| crystal | symmetry | case | theory | result | observed |
|---|---|---|---|---|---|
| Ag5In | P4/mmm | - | PBEsol | E_form 0.01 eV/atom | - |
| gallium aluminum nitride GaAl2N3 | P6_3mc | under an applied pressure of 8 GPa | r2SCAN | cell volume per atom 10.4 Å³/atom | - |
| vanadium molybdenum fluoride VMoF6 | R-3 | ε_[11-20] = +0.75%, uniaxial | PBEsol | magnetization M 0.62 μB/atom | - |
| KNaYScSe4 | P2/m | - | PBEsol | v_t (polycrystal) 2.489 km/s; Debye temperature from elastic constants 279.1 K | - |
| lanthanum nickel silicide La2Ni3Si | P-6m2 | - | r2SCAN+SOC | cell volume per atom 19.7 Å³/atom | - |
| rubidium magnesium antimonide RbMgSb | P4/nmm | - | TASK | electron band mass 0.33 mₑ | - |
| GeSe2 (germanium diselenide) | C222_1 | constrained to the SiSe2 lattice | r2SCAN | frequency of the lowest Γ-point optical mode (negative values denote imaginary frequencies) -46.95 cm^-1; average high-frequency dielectric constant 7.409; direction-averaged n(0) 2.722 | unstrained GeSe2 (phase not stated): refractive index 2.83 (at 589 nm, middle principal value) |
| Pd (palladium) | R-3m | - | optPBE-vdW | density of states N(E) averaged over approximately E_F ± 0.2 eV 2.426 states/eV per atom | - |